First-principles data

chlorine-passivated (2×1) reconstruction of the silicon (001) surface, outside the reaction site, reaction AsH3(g) → AsH2* + H* (dissociative adsorption) at the two atoms of one dimer (bare Si and bare Si), A = 2.36 nm² per surface cell; rev-vdW-DF2//r2SCAN+rVV10 (remark: not checked against measurements); energy of adsorption before reaction, with negative values for bound states -1.05 eV; product energy referenced to the separated reactants -2.43 eV